Computed values

With r²SCAN, we obtain for CaMnO3 (Cmcm) a cell volume per atom of 10.2 Å3/atom.
With r²SCAN, we obtain for Sr3NiPt5 (Imma) (spin-restricted) a cell volume per atom of 23.0 Å3/atom.
With r²SCAN, we obtain for La3HfPt4PbBi3 (P-43m) a cell volume per atom of 26.5 Å3/atom.
Calculations on YCoB2O6 (P21/c) with r2SCAN+U yield a cell volume per atom of 8.9 Å3/atom.
With r²SCAN, we obtain for Al7C (P3) a cell volume per atom of 14.9 Å3/atom.
Calculations on SnWO3 (P21/c) with r2SCAN+rVV10 yield a cell volume per atom of 14.3 Å3/atom.
With r2SCAN+U, we obtain for NiAl2O5 (P-1) a cell volume per atom of 9.4 Å3/atom.
Calculations on AgAu5Se3 (C2/c) with r2SCAN+rVV10 yield a cell volume per atom of 21.3 Å3/atom.